Relaxed structures from a DFT study of interstitial Cr in Ga3AlAs4 (P-43m)

They can include metastable forms and reference structures, such as a clean host or a free molecule. Learned potentials proposed many of the starting structures, and made any amorphous part.

A periodic cell (Al12As48CrGa36, atomic moments summing to 3.2 μB), relaxed in r2SCAN:
97
Lattice="5.6712 11.3425 5.6712 5.6712 5.6712 -11.3425 -5.6712 11.3425 -5.6712" pbc="T T T"
Ga 2.814 16.998 -14.185
Ga 2.892 22.713 -14.081
As 4.208 12.814 -12.768
As 1.386 15.608 -12.762
As 4.234 18.39 -12.738
As 4.265 24.163 -12.705
Al 5.596 11.367 -11.4
Al -0.025 17.018 -11.353
Al 0.013 11.358 -11.345
Ga 2.804 14.212 -11.344
Al 5.672 17 -11.326
Ga 2.836 19.842 -11.336
Al 5.669 28.347 -11.334
As 4.254 9.93 -9.94
As 1.409 12.785 -9.928
As -1.43 15.598 -9.93
As 4.255 15.585 -9.919
As 1.421 18.399 -9.933
As 4.256 21.264 -9.928
As 7.084 24.096 -9.925
Ga 2.837 5.685 -8.49
Ga 5.688 8.511 -8.531
Ga 2.822 11.344 -8.532
Ga -0.022 14.178 -8.494
Ga 5.64 14.165 -8.479
Ga 2.84 17 -8.493
Ga 8.488 16.999 -8.51
Ga 0.024 19.832 -8.53
Ga 5.676 19.845 -8.508
Ga 2.831 22.68 -8.512
Ga 5.661 25.515 -8.508
As 4.257 7.116 -7.093
As 1.41 9.938 -7.111
As 7.095 9.922 -7.086
As -1.422 12.732 -7.099
As 4.241 12.729 -7.081
As 1.408 15.595 -7.078
As 7.076 15.585 -7.088
As 4.258 18.429 -7.091
As 9.899 18.401 -7.077
As 1.415 21.254 -7.095
As 7.087 21.272 -7.09
As 4.248 24.094 -7.091
Ga 2.836 8.542 -5.702
Al -0.01 11.331 -5.687
Al 5.68 11.334 -5.665
Ga -2.84 14.142 -5.687
Ga 2.832 14.174 -5.671
Al 5.666 17.01 -5.673
Ga 8.496 19.849 -5.67
Ga 2.871 19.874 -5.677
Ga 8.5 14.211 -5.636
Al 0.075 17.045 -5.619
As 1.4 7.145 -4.305
As -1.427 9.93 -4.263
As 4.264 9.913 -4.253
As -4.258 12.737 -4.26
As 1.431 12.723 -4.269
As 7.084 12.761 -4.252
As 4.249 15.595 -4.257
As 7.084 18.423 -4.254
As 4.28 21.281 -4.266
As 9.92 15.615 -4.234
As 1.463 18.486 -4.25
As -1.181 15.715 -4.026
Ga 2.772 5.691 -2.925
Ga -2.833 5.669 -2.838
Ga -0.014 8.52 -2.845
Ga 2.851 11.327 -2.836
Ga 0.059 14.076 -2.767
Ga 5.665 14.177 -2.835
Ga 2.825 17.008 -2.835
Ga 5.667 19.845 -2.842
Ga 0.01 19.86 -2.828
Ga 2.847 22.662 -2.842
As 1.198 4.341 -1.625
As 4.244 7.063 -1.415
As 1.409 9.927 -1.422
As 4.253 12.755 -1.416
As 1.423 15.581 -1.403
As 7.082 15.6 -1.415
As 4.249 18.425 -1.42
As 1.42 21.273 -1.411
Cr 2.832 5.23 0.028
Ga 2.831 8.522 0
Al 5.668 11.325 -0.017
Ga 2.838 14.181 0
Ga 8.501 14.174 -0.007
Al 0 17.009 -0.001
Al 5.665 17.013 -0.001
Ga 2.832 19.841 0
As 1.415 7.067 1.416
As 4.256 9.924 1.419
As 7.098 12.723 1.393
As 1.418 12.757 1.413
As 4.244 15.589 1.403
Ga 5.6 14.079 2.765

A periodic cell (Al12As48CrGa36, charge +1, atomic moments summing to 3.9 μB), relaxed in r2SCAN:
97
Lattice="5.6712 11.3425 5.6712 5.6712 5.6712 -11.3425 -5.6712 11.3425 -5.6712" pbc="T T T"
As 1.405 18.426 -15.586
Ga 2.826 11.347 -14.174
Ga 0.002 14.185 -14.186
As 4.239 12.773 -12.76
As 1.424 15.6 -12.771
As 4.253 18.433 -12.756
As 4.249 24.103 -12.755
Al 0.051 17.07 -11.395
Al 5.667 5.674 -11.341
Ga 2.823 8.512 -11.337
Al 0 11.344 -11.345
Al 5.613 11.4 -11.286
Ga 2.835 14.195 -11.337
Al 5.669 17.019 -11.339
Ga 2.845 19.861 -11.342
Al 5.669 22.69 -11.342
As -1.366 15.649 -9.984
As 4.238 9.927 -9.914
As 1.426 12.753 -9.935
As 7.083 12.772 -9.909
As 4.257 15.603 -9.923
As 1.43 18.442 -9.926
As 7.085 18.433 -9.923
As 4.261 21.273 -9.925
As 7.086 24.104 -9.926
Ga 2.838 5.677 -8.515
Ga 5.674 8.524 -8.504
Ga 2.834 11.349 -8.491
Ga 8.501 11.347 -8.499
Cr -2.847 14.203 -8.507
Ga 0.065 14.185 -8.508
Ga 5.667 14.191 -8.493
Ga 2.844 17.019 -8.508
Ga 8.496 17.011 -8.509
Ga 5.669 19.851 -8.505
Ga 2.832 22.683 -8.518
As 4.251 7.101 -7.1
As 1.42 9.919 -7.087
As 7.087 9.932 -7.081
As 4.255 12.763 -7.082
As 1.428 15.612 -7.076
As 7.085 15.604 -7.079
As 4.254 18.434 -7.087
As 9.908 18.424 -7.078
As 1.416 21.262 -7.101
As 7.084 21.271 -7.087
As 4.262 24.095 -7.103
As -1.37 12.713 -7.047
Al -0.003 5.675 -5.671
Ga -2.832 8.5 -5.666
Ga 2.843 8.51 -5.669
Al 5.671 11.347 -5.669
Ga 2.839 14.178 -5.667
Ga 8.504 14.181 -5.67
Al -0.002 17.017 -5.669
Al 5.668 17.018 -5.67
Ga 2.827 19.843 -5.677
Al 0.047 11.299 -5.62
Ga -2.835 14.182 -5.608
As 1.404 7.103 -4.262
As 4.255 9.931 -4.256
As 7.087 12.763 -4.255
As 4.252 15.602 -4.256
As 9.925 15.6 -4.256
As 1.414 18.429 -4.254
As 7.082 18.432 -4.252
As 4.262 21.257 -4.268
As -1.419 9.918 -4.246
As 1.421 12.768 -4.244
As -1.408 15.61 -4.24
Ga 2.834 5.738 -2.836
Ga 0.002 8.513 -2.821
Ga 5.669 8.507 -2.848
Ga -2.826 11.348 -2.836
Ga 2.834 11.34 -2.835
Ga 0 14.179 -2.824
Ga 5.663 14.176 -2.845
Ga 2.834 17.012 -2.835
Ga -0.005 19.839 -2.835
Ga 5.669 19.845 -2.832
Ga 2.831 22.617 -2.838
As 1.356 4.311 -1.362
As 4.26 7.104 -1.406
As 1.414 9.933 -1.411
As 4.241 12.768 -1.423
As 1.412 15.604 -1.415
As 7.073 15.611 -1.434
As 4.252 18.429 -1.416
As 1.403 21.256 -1.404
Al 5.617 11.293 -0.051
Ga 8.502 14.18 -0.072
Ga 2.822 8.51 0.005
Ga 2.821 14.179 -0.002
As 4.245 9.917 1.424
As 7.037 12.71 1.366
As 4.237 15.611 1.405
Ga 5.599 14.181 2.834

A periodic cell (Al6As24CrGa18, charge +1, atomic moments summing to 4 μB), relaxed in r2SCAN with forces of up to 0.12 eV/Å left:
49
Lattice="-5.6712 -5.6712 5.6712 -5.6712 5.6712 5.6712 -5.6712 0 -11.3425" pbc="T T T"
As -7.035 -1.388 -9.884
As -7.084 1.399 -7.106
Ga -8.516 -2.878 -5.709
Al -5.661 -0.013 -5.705
Ga -8.51 2.8 -5.696
As -9.913 -4.278 -4.272
As -7.133 -1.4 -4.316
As -9.933 1.395 -4.278
As -4.256 1.393 -4.276
Ga -11.339 -2.874 -2.86
Ga -5.749 -2.786 -2.933
Ga -2.837 -0.007 -2.857
Ga -5.688 2.802 -2.87
Ga -8.534 -0.015 -2.848
Ga -11.325 2.792 -2.832
As -9.931 -1.45 -1.442
As -4.245 -1.428 -1.435
As -12.762 1.384 -1.442
As -7.094 1.387 -1.444
As -9.92 4.229 -1.431
Ga -8.524 -2.883 -0.046
Al -11.361 -0.048 -0.028
Al -5.661 -0.002 -0.03
Ga -8.513 2.798 -0.034
As -7.026 -1.511 1.333
As -12.767 -1.458 1.387
As -9.926 1.371 1.379
As -4.247 1.394 1.395
As -7.131 4.169 1.453
Ga -8.412 -0.145 2.703
Ga -5.655 -2.883 2.834
Ga -14.18 -0.05 2.795
Ga -2.849 -0.003 2.839
Ga -5.646 2.795 2.835
As -7.087 -4.284 4.236
As -9.934 -1.455 4.237
As -4.254 -1.444 4.231
As -12.757 1.368 4.224
Cr -9.853 1.359 4.225
As -7.071 1.375 4.238
As -4.25 4.228 4.241
Ga -8.492 -2.862 5.657
Al -11.43 -0.113 5.735
Al -5.668 -0.046 5.668
Ga -8.408 2.904 5.747
As -7.079 -1.456 7.073
As -9.92 1.374 7.069
Ga -8.492 -0.052 8.485
Al -11.32 -0.01 11.316

A periodic cell (Al6As24CrGa18, charge +1, atomic moments summing to 4 μB), relaxed in r2SCAN with forces of up to 0.12 eV/Å left:
49
Lattice="-5.6712 -5.6712 5.6712 -5.6712 5.6712 5.6712 -5.6712 0 -11.3425" pbc="T T T"
As -7.067 -1.418 -9.882
Ga -8.494 -0.021 -8.469
As -9.913 -1.432 -7.057
As -7.083 1.395 -7.061
As -9.9 4.25 -7.052
Al -5.672 -0.016 -5.652
Ga -8.497 2.804 -5.657
Ga -8.502 -2.843 -5.636
Al -11.3 -0.028 -5.611
Al -11.32 5.654 -5.632
As -9.907 -4.267 -4.223
As -12.74 -1.43 -4.219
As -7.077 -1.43 -4.225
As -9.901 1.408 -4.208
As -4.24 1.376 -4.22
Ga -11.346 -2.874 -2.809
Ga -5.647 -2.823 -2.813
Ga -14.158 -0.022 -2.806
Ga -8.508 -0.035 -2.812
Ga -2.804 -0.018 -2.787
Ga -11.322 2.83 -2.81
Ga -5.78 2.713 -2.718
As -9.921 -1.45 -1.387
As -4.232 -1.429 -1.38
As -12.763 1.431 -1.405
As -9.915 4.24 -1.383
As -7.131 1.341 -1.319
Ga -8.401 -2.946 -0.089
Al -11.373 0.027 -0.008
Ga -8.501 2.849 0.043
Al -5.632 -0.023 0.054
As -12.749 -1.452 1.444
As -7.049 -1.439 1.466
As -9.903 1.412 1.457
As -4.234 1.402 1.461
As -7.069 4.243 1.455
Cr -9.757 -1.549 1.605
Ga -14.185 -0.036 2.849
Ga -5.645 -2.877 2.887
Ga -5.627 2.847 2.857
Ga -8.386 0.124 2.98
As -12.687 1.343 4.224
As -7.063 -4.28 4.295
As -9.896 -1.446 4.313
As -7.002 1.475 4.361
Ga -8.467 -2.874 5.716
Al -11.312 -0.023 5.722
Ga -8.499 2.849 5.737
As -9.9 1.4 7.123

A periodic cell (Al6As24CrGa18, charge +3, net moment 3 μB), relaxed in HSE06:
49
Lattice="-5.6712 -5.6712 5.6712 -5.6712 5.6712 5.6712 -5.6712 0 -11.3425" pbc="T T T"
As -7.098 1.405 -7.09
Ga -8.673 -2.719 -5.839
Al -5.691 0.002 -5.671
Ga -8.547 2.84 -5.72
As -9.888 -4.271 -4.274
As -7.1 -1.494 -4.272
As -9.93 1.407 -4.274
As -4.265 1.402 -4.271
As -12.751 4.247 -4.25
Ga -11.37 -2.857 -2.853
Ga -8.513 -0.002 -2.87
Ga -2.802 0.021 -2.862
Ga -11.36 2.803 -2.858
Ga -5.517 -2.715 -2.717
As -9.86 -1.499 -1.511
As -7.098 1.409 -1.461
As -12.803 1.393 -1.383
As -10.017 4.165 -1.351
As -4.168 -1.333 -1.343
Al -11.241 -0.129 -0.146
Ga -8.513 -2.864 -0.015
Al -5.7 0.021 0.001
Ga -8.498 2.808 -0.018
As -12.763 -1.372 1.392
As -7.118 -1.421 1.376
Cr -12.788 1.425 1.418
As -9.992 1.395 1.402
As -4.266 1.418 1.398
As -7.109 4.244 1.386
Ga -5.719 -2.864 2.785
Ga -11.317 -2.831 2.838
Ga -8.536 -0.059 2.843
Ga -2.834 0.018 2.794
Ga -5.699 2.811 2.798
Ga -14.308 -0.156 2.947
As -4.364 -1.335 4.145
As -12.74 1.403 4.186
As -7.125 1.41 4.208
As -4.291 4.216 4.221
As -7.07 -4.258 4.263
As -9.919 -1.454 4.257
Al -5.664 5.622 5.634
Ga -8.503 -2.861 5.669
Al -11.316 -0.049 5.651
Al -5.722 0.025 5.663
Ga -8.481 2.806 5.68
As -7.088 -1.427 7.079
As -9.937 1.411 7.069
Ga -8.566 -0.064 8.485

A periodic cell (Al6As24CrGa18, charge +2, net moment 4 μB), relaxed in HSE06:
49
Lattice="-5.6712 -5.6712 5.6712 -5.6712 5.6712 5.6712 -5.6712 0 -11.3425" pbc="T T T"
As -7.125 1.405 -7.074
Ga -8.699 -2.749 -5.787
Al -5.701 -0.009 -5.678
Ga -8.549 2.85 -5.691
As -9.995 -4.275 -4.269
As -7.099 -1.487 -4.269
As -9.933 1.41 -4.254
As -4.265 1.403 -4.292
As -12.769 4.228 -4.238
Ga -11.418 -2.857 -2.851
Ga -8.505 -0.009 -2.862
Ga -2.809 0.02 -2.88
Ga -11.37 2.798 -2.829
As -9.882 -1.503 -1.514
As -7.069 1.407 -1.475
As -4.172 -1.352 -1.369
As -12.8 1.387 -1.361
As -9.992 4.163 -1.347
Al -11.21 -0.103 -0.108
Ga -8.502 -2.868 -0.04
Al -5.685 0.013 -0.01
Ga -8.45 2.803 -0.017
As -12.763 -1.372 1.394
As -7.096 -1.439 1.364
Cr -12.8 1.425 1.417
As -9.887 1.386 1.39
As -4.265 1.417 1.397
As -7.082 4.258 1.38
Ga -5.711 -2.87 2.785
Ga -11.313 -2.821 2.815
Ga -8.484 -0.045 2.826
Ga -2.843 0.013 2.803
Ga -5.688 2.821 2.805
Ga -14.348 -0.121 2.907
Ga -11.161 2.915 2.901
As -7.094 -4.256 4.246
As -9.906 -1.434 4.233
As -4.359 -1.35 4.165
As -12.743 1.397 4.167
As -7.1 1.412 4.226
As -4.3 4.232 4.243
Al -11.319 -0.03 5.627
Al -5.717 5.629 5.645
Ga -8.512 -2.848 5.662
Al -5.715 0.022 5.679
Ga -8.489 2.8 5.681
As -7.115 -1.412 7.085
As -9.936 1.401 7.07
Ga -8.564 -0.042 8.51

A periodic cell (Al6As24CrGa18, charge +1, net moment 5 μB), relaxed in HSE06 with forces of up to 0.13 eV/Å left:
49
Lattice="-5.6712 -5.6712 5.6712 -5.6712 5.6712 5.6712 -5.6712 0 -11.3425" pbc="T T T"
Ga -8.507 -0.049 -8.486
As -9.926 -1.423 -7.061
As -7.036 1.382 -7.028
As -9.994 4.325 -7.006
Al -11.29 0.068 -5.699
Al -11.395 -5.597 -5.588
Ga -8.487 -2.82 -5.65
Al -5.615 -0.035 -5.6
Ga -8.496 2.858 -5.595
As -12.7 -1.357 -4.289
As -9.9 -4.236 -4.23
As -7.082 -1.411 -4.223
As -9.918 1.431 -4.219
As -12.758 4.248 -4.238
Cr -14.19 -2.778 -2.803
Ga -11.279 -2.814 -2.807
Ga -5.669 -2.835 -2.812
Ga -8.495 0.011 -2.815
Ga -2.839 0.011 -2.816
Ga -14.179 0.07 -2.812
Ga -11.335 2.854 -2.808
As -7.084 -4.243 -1.393
As -9.909 -1.389 -1.382
As -4.249 -1.412 -1.407
As -12.743 1.437 -1.39
As -7.088 1.436 -1.405
As -9.91 4.259 -1.4
Ga -8.502 -2.831 0.017
Al -11.333 0.017 0.026
Al -5.719 -0.039 -0.027
Ga -8.505 2.838 0.02
As -9.915 -4.233 1.447
As -12.742 -1.391 1.448
As -7.098 -1.413 1.444
As -9.923 1.435 1.436
As -4.299 1.382 1.395
As -7.101 4.278 1.425
Ga -5.672 -2.82 2.849
Ga -8.516 0.011 2.843
Ga -11.338 -2.824 2.857
Ga -14.168 0.012 2.865
Ga -5.74 2.859 2.856
As -7.088 -4.24 4.261
As -9.937 -1.388 4.267
As -7.108 1.426 4.272
Ga -8.515 -2.818 5.631
Al -11.346 0.016 5.693
Ga -8.516 2.848 5.687
As -9.932 1.437 7.103

A periodic cell (Al6As24CrGa18, net moment 4 μB), relaxed in HSE06 with forces of up to 0.13 eV/Å left:
49
Lattice="-5.6712 -5.6712 5.6712 -5.6712 5.6712 5.6712 -5.6712 0 -11.3425" pbc="T T T"
As -7.114 1.32 -7.118
Ga -8.523 -2.859 -5.702
Al -5.685 -0.057 -5.695
Ga -8.51 2.776 -5.72
As -9.96 -4.291 -4.267
As -7.092 -1.47 -4.278
As -9.924 1.34 -4.293
As -4.246 1.345 -4.289
Ga -8.522 -0.066 -2.865
Ga -2.826 -0.061 -2.874
Ga -11.317 2.795 -2.915
Ga -11.395 -2.871 -2.801
Ga -5.623 2.676 -2.783
As -4.265 -1.455 -1.461
As -12.761 1.368 -1.457
As -7.095 -4.25 -1.405
As -9.934 -1.459 -1.423
As -7.121 1.331 -1.413
As -9.947 4.2 -1.443
Ga -8.516 -2.856 0.005
Cr -14.188 -0.394 0.029
Al -5.688 -0.077 -0.023
Al -11.294 -0.027 0.024
Ga -8.509 2.814 -0.038
As -7.107 -1.453 1.419
As -4.254 1.339 1.361
As -9.904 1.412 1.391
As -7.086 4.207 1.362
As -12.56 -1.376 1.616
Ga -5.754 2.678 2.735
Ga -5.692 -2.885 2.811
Ga -8.548 -0.055 2.819
Ga -2.853 -0.07 2.797
Ga -11.347 2.788 2.809
Ga -14.154 -0.023 2.899
As -4.449 4.24 4.053
As -7.127 -4.273 4.223
As -4.277 -1.465 4.223
As -7.126 1.341 4.24
As -9.943 -1.476 4.253
Al -5.681 -0.052 5.648
Al -11.352 -0.034 5.64
Ga -8.525 2.802 5.62
Al -5.74 5.631 5.601
Ga -8.522 -2.869 5.656
As -9.944 1.406 7.037
As -7.107 4.199 7.045
As -7.09 -1.474 7.065
Ga -8.559 -0.045 8.412

A periodic cell (Al6As24CrGa18, net moment 4 μB), relaxed in HSE06:
49
Lattice="-5.6712 -5.6712 5.6712 -5.6712 5.6712 5.6712 -5.6712 0 -11.3425" pbc="T T T"
As -7.098 1.418 -7.097
Ga -8.52 -2.814 -5.709
Al -5.618 0.05 -5.725
Ga -8.515 2.835 -5.679
As -9.975 -4.323 -4.297
As -7.028 -1.347 -4.308
As -9.935 1.423 -4.264
Ga -11.39 -2.814 -2.845
Cr -8.507 -2.84 -2.837
Ga -8.507 0.045 -2.836
Ga -2.829 0.001 -2.844
Ga -11.349 2.84 -2.842
As -4.242 -1.404 -1.405
As -9.987 -1.345 -1.362
As -12.769 1.424 -1.424
As -7.074 1.423 -1.411
As -9.93 4.234 -1.408
Ga -8.491 -2.813 0.034
Al -5.666 0.008 -0.003
Ga -8.496 2.836 0.004
Al -11.396 0.051 0.055
As -9.913 -4.248 1.42
As -12.755 -1.438 1.41
As -7.071 -1.402 1.42
As -9.911 1.418 1.422
As -4.252 1.415 1.414
As -7.084 4.239 1.429
Ga -11.332 -2.832 2.839
Ga -5.671 -2.844 2.835
Ga -14.178 -0.088 2.835
Ga -8.505 -0.001 2.84
Ga -2.835 -0.001 2.829
Ga -5.67 2.808 2.835
Ga -11.293 2.855 2.842
As -7.09 -4.249 4.246
As -4.269 -1.401 4.248
As -4.254 4.239 4.24
As -9.91 -1.429 4.253
As -12.705 1.347 4.293
As -7.09 1.416 4.258
Al -5.716 5.619 5.623
Ga -8.505 -2.854 5.672
Al -11.295 -0.051 5.718
Al -5.674 0.009 5.673
Ga -8.508 2.818 5.668
As -7.098 -1.405 7.073
As -9.923 1.423 7.097
As -7.1 4.241 7.087
Ga -8.51 0 8.511

A periodic cell (Al6As24CrGa18, charge +4, net moment 2 μB), relaxed in HSE06:
49
Lattice="-5.6712 -5.6712 5.6712 -5.6712 5.6712 5.6712 -5.6712 0 -11.3425" pbc="T T T"
As -7.169 1.372 -7.075
Ga -8.507 -2.841 -5.846
Al -5.605 0.069 -5.756
Ga -8.556 2.837 -5.692
As -9.943 -4.266 -4.259
As -7.106 -1.436 -4.261
As -9.968 1.424 -4.291
As -4.284 1.377 -4.206
Cr -8.514 -2.862 -2.855
Ga -8.518 0.151 -2.85
Ga -11.363 2.835 -2.875
Ga -11.536 -2.849 -2.839
Ga -2.82 -0.026 -2.832
Ga -5.675 2.835 -2.821
As -12.754 1.379 -1.488
As -9.93 -1.445 -1.435
As -4.23 -1.414 -1.396
As -7.07 1.422 -1.404
As -9.959 4.196 -1.406
Al -5.672 -0.015 -0.005
Ga -8.479 2.838 -0.006
Ga -8.526 -2.848 0.148
Al -11.425 0.068 0.056
As -12.749 -1.475 1.38
As -7.067 -1.416 1.425
As -1.439 -1.415 1.422
As -9.867 1.375 1.379
As -4.277 1.41 1.402
As -7.102 4.256 1.412
Ga -5.683 -2.867 2.821
Ga -14.19 -0.16 2.822
Ga -8.486 -0.018 2.846
Ga -2.88 -0.019 2.798
Ga -11.174 2.824 2.813
Ga -5.683 2.814 2.819
As -7.112 -4.232 4.239
As -9.926 -1.417 4.224
As -4.3 -1.416 4.219
As -12.772 1.406 4.24
As -7.086 1.41 4.241
Al -5.694 -0.013 5.649
Al -5.783 5.59 5.566
Ga -8.549 -2.863 5.661
Al -11.25 -0.081 5.749
Ga -8.483 2.808 5.653
As -7.134 -1.412 7.042
As -9.923 1.44 7.077
Ga -8.544 -0.024 8.475
As -9.933 -1.417 9.904

A periodic cell (Al6As24CrGa18, charge -2, net moment 2 μB), relaxed in HSE06 with forces of up to 0.12 eV/Å left:
49
Lattice="-5.6712 -5.6712 5.6712 -5.6712 5.6712 5.6712 -5.6712 0 -11.3425" pbc="T T T"
Ga -8.472 -0.022 -8.533
As -7.049 1.416 -7.154
As -9.888 4.206 -7.117
Ga -8.486 -2.885 -5.788
Al -11.312 0 -5.668
Al -5.62 0.028 -5.739
Ga -8.475 2.772 -5.709
As -10.11 -4.326 -4.348
As -7.029 -1.24 -4.304
As -9.897 1.405 -4.259
Cr -8.029 -3.339 -3.331
Ga -11.294 -2.805 -2.859
Ga -2.83 -0.02 -2.888
Ga -11.314 2.835 -2.865
Ga -5.636 2.776 -2.862
Ga -8.513 -0.034 -2.817
As -12.726 1.373 -1.52
As -9.96 -1.376 -1.386
As -4.232 -1.397 -1.417
As -7.073 1.403 -1.427
As -9.907 4.247 -1.431
Ga -8.495 -2.797 -0.04
Al -5.656 0.005 -0.01
Ga -8.485 2.828 -0.021
Al -12.151 0.811 0.816
As -12.693 -1.537 1.349
As -9.88 -4.257 1.369
As -7.043 -1.43 1.4
As -9.824 1.39 1.424
As -4.227 1.405 1.402
As -7.055 4.21 1.42
Ga -5.641 -2.847 2.822
Ga -14.121 -0.123 2.768
Ga -8.452 -0.033 2.83
Ga -11.244 2.811 2.829
Ga -5.656 2.789 2.833
As -7.083 -4.284 4.2
As -9.891 -1.463 4.226
As -4.246 -1.403 4.236
As -7.072 1.393 4.266
As -12.691 1.358 4.434
Ga -8.468 -2.873 5.643
Al -5.703 5.587 5.584
Al -11.28 -0.078 5.684
Ga -8.526 2.802 5.651
As -7.065 -1.434 7.042
As -7.099 4.205 7.049
As -9.913 1.381 7.09
Ga -8.482 -0.035 8.468

A periodic cell (Al6As24CrGa18, charge -4), relaxed in HSE06:
49
Lattice="-5.6712 -5.6712 5.6712 -5.6712 5.6712 5.6712 -5.6712 0 -11.3425" pbc="T T T"
As -7.153 1.364 -7.165
Ga -8.534 -2.802 -5.818
Al -5.691 0.025 -5.715
Ga -8.586 2.727 -5.747
As -7.103 -1.398 -4.309
As -9.989 1.365 -4.271
As -4.276 1.416 -4.27
As -10.141 -4.311 -4.029
Ga -2.834 -0.084 -2.952
Ga -8.539 -0.018 -2.857
Ga -11.304 2.874 -2.84
Ga -11.382 -2.758 -2.745
As -12.635 1.352 -1.551
As -4.263 -1.462 -1.488
As -7.079 1.388 -1.468
As -7.063 -4.231 -1.38
As -9.903 4.213 -1.36
As -9.959 -1.365 -1.341
As -14.978 -0.709 -0.757
Al -5.664 -0.058 -0.075
Ga -8.528 -2.83 0.003
Ga -8.438 2.812 0.017
Al -11.365 0.055 0.08
Al -0.089 0.056 0.057
Cr -13.728 0.708 0.696
As -4.331 1.368 1.338
As -12.78 -1.538 1.379
As -7.094 -1.404 1.403
As -9.85 1.395 1.431
As -7.003 4.163 1.439
Ga -2.872 -0.029 2.694
Ga -11.332 -2.773 2.844
Ga -5.685 -2.842 2.807
Ga -11.357 2.805 2.751
Ga -8.469 -0.008 2.881
Ga -14.154 -0.053 2.972
Ga -5.239 3.063 3.103
As -7.114 -4.302 4.163
As -4.297 -1.374 4.198
As -7.017 1.435 4.173
As -9.905 -1.421 4.28
Ga -8.526 -2.944 5.631
Ga -8.51 2.752 5.577
Al -11.378 -0.036 5.678
Al -5.76 -0.025 5.654
As -7.147 -1.489 7.045
As -9.97 1.423 7.031
As -7.122 4.17 7.021
Ga -8.513 0.022 8.408

A periodic cell (Al6As24CrGa18, charge -4, net moment 4 μB), relaxed in HSE06 with forces of up to 0.14 eV/Å left:
49
Lattice="-5.6712 -5.6712 5.6712 -5.6712 5.6712 5.6712 -5.6712 0 -11.3425" pbc="T T T"
Al -5.709 -0.01 -11.292
Ga -8.482 0.023 -8.513
As -7.093 1.407 -7.043
Al -11.335 0.041 -5.664
Ga -8.51 2.779 -5.652
Ga -8.541 -2.708 -5.592
Al -5.637 0.031 -5.646
As -7.044 -1.332 -4.214
As -9.908 1.417 -4.235
As -10.185 -4.301 -4.022
Ga -11.272 2.923 -2.865
Ga -8.475 0.043 -2.795
Ga -2.821 -0.023 -2.84
Ga -11.445 -2.71 -2.712
As -12.496 1.249 -1.66
As -15.571 -1.394 -1.367
As -9.847 -1.435 -1.383
As -4.25 -1.417 -1.411
As -7.048 1.441 -1.367
As -9.888 4.261 -1.359
Ga -8.435 -2.852 0.01
Al -11.27 -0.039 -0.024
Al -5.651 -0.011 0.011
Cr -14.149 0.555 0.043
Ga -8.485 2.826 0.05
As -9.878 -4.235 1.429
As -12.754 -1.419 1.403
As -7.052 -1.419 1.434
As -9.922 1.392 1.428
As -4.245 1.414 1.402
As -7.047 4.25 1.434
Ga -11.319 -2.844 2.845
Ga -8.476 -0.002 2.843
Ga -11.333 2.839 2.829
Ga -5.627 2.827 2.839
Ga -5.635 -2.824 2.868
Ga -14.183 0.012 2.862
As -7.057 -4.283 4.241
As -9.913 -1.413 4.254
As -4.258 -1.341 4.257
As -12.726 1.401 4.26
As -7.081 1.442 4.257
Ga -8.504 -2.882 5.622
Al -11.323 -0.008 5.677
Ga -8.514 2.832 5.665
As -7.093 -1.44 7.015
As -9.923 1.42 7.088
As -7.112 4.235 7.084
Ga -8.485 -0.037 8.438

A periodic cell (Al6As24CrGa18, charge +6), relaxed in HSE06:
49
Lattice="-5.6712 -5.6712 5.6712 -5.6712 5.6712 5.6712 -5.6712 0 -11.3425" pbc="T T T"
As -7.066 1.356 -7.12
Ga -8.507 -2.628 -5.671
Ga -8.504 2.662 -5.677
Al -5.672 0.019 -5.633
As -9.838 -4.34 -4.323
As -7.042 -1.411 -4.217
As -9.941 1.357 -4.227
Ga -11.16 3.038 -3.027
Ga -8.451 0.013 -2.834
Ga -2.865 -0.024 -2.817
Ga -11.509 -2.64 -2.659
Ga -5.434 2.644 -2.632
As -9.831 -1.437 -1.435
As -4.272 -1.416 -1.423
As -7.102 1.427 -1.406
As -15.518 -1.344 -1.336
As -12.846 1.338 -1.347
As -9.949 4.235 -1.347
Ga -8.456 -2.839 0.034
Cr -14.175 0.02 -0.004
Al -11.152 -0.005 0.007
Al -5.671 -0.015 -0.004
Al -0.189 -0.005 -0.013
Ga -8.483 2.818 0.02
As -12.843 -1.342 1.337
As -9.888 -4.257 1.381
As -7.065 -1.415 1.418
As -1.506 -1.441 1.435
As -4.232 1.423 1.397
As -7.115 4.3 1.407
As -9.89 1.435 1.454
Ga -5.894 2.643 2.625
Ga -5.696 -2.841 2.823
Ga -8.469 -0.023 2.814
Ga -2.886 0.012 2.831
Ga -11.311 2.829 2.841
Ga -14.146 -0.009 3.038
As -7.116 -4.235 4.211
As -4.297 -1.409 4.215
As -9.892 -1.369 4.263
As -12.701 1.447 4.279
As -7.116 1.418 4.286
Ga -8.523 -2.854 5.644
Al -5.667 0.019 5.631
Ga -8.552 2.831 5.631
Al -11.34 -0.029 5.67
As -7.065 -1.434 7.015
As -9.977 1.446 7.06
Ga -8.535 -0.011 8.302
